DFT results

Calculations on SnPb3S2Se2 (C2/m) with SevenNet-0 (machine-learned potential) yield an atomic volume of 28.0 Å3/atom. Calculations on Si substituting for Al (next to 8 Ag and 4 Al) in Ag5Al3 (P-4m2) (1 in 12) with r2SCAN-L yield a DOS within ~0.4 eV of EF of 0.294 states/eV per atom. Calculations on a (11-20)-oriented ZnCdBa2O2S2 surface (P3m1) (10.2 Å slab) with DFT (PBEsol) yield a conduction band minimum below the vacuum level of 2.24 eV. With DFT (PBEsol), we obtain for Cu2AgAsSe2S2 (Fmm2) an enthalpy of mixing ΔH_mix from the I-42m end members AgCu2AsS4 and AgCu2AsSe4 of 5.482 meV per atom. With BEEF-vdW, we obtain for neutral antisite Ca on the Zn sublattice (Ca_Zn) in Ga3ZnCa (I-4m2) (vs. pure elements, 25 atoms/cell) (remark: doubtful: it includes the strain energy of another functional's geometry) a ΔEf of 1.23 eV. With optPBE-vdW, we obtain for a neutral vacant W site (Va_W) (15-fold site) in W4V9 (R-3m) (in the vanadium-rich limit, using a cell of 52 atoms) (remark: doubtful: it includes the strain energy of another functional's geometry) a ΔEf of 4.42 eV. With r2SCAN meta-GGA, we obtain for a (1 1 0)-oriented ZnPdRhFe surface (F-43m) (4.2 Å slab) a calculated electronic band gap of 0.00 eV. Calculations on a (1 0 0)-oriented Al2Ga3P4Sb surface (Imm2) (7.9 Å slab) with DFT (PBEsol) yield an E_vac − E_VBM of 4.78 eV. Calculations on a substitutional Hf impurity at the Zr site (Hf_Zr) in MoZr2B6 (P6/mmm) (1/12 substitution) with HISS yield a DOS within ~0.4 eV of EF of 0.212 states/eV per atom. With v2-sregTM, we obtain for a neutral vacant Zr site (Va_Zr) in AlZr4As (P4/mcc) (supercell of 24 atoms) a DOS within ~0.4 eV of EF of 0.854 states/eV per atom. Calculations on a (1 0 0)-oriented GaIn4As2Sb3 surface (I-4m2) (4.4 Å slab) with r2SCAN meta-GGA yield an E_vac − E_VBM of 4.85 eV. With HSE06 hybrid DFT, we obtain for Ga5Zn2Ti5 (C2/m) a DOS within ~0.4 eV of EF of 0.390 states/eV per atom.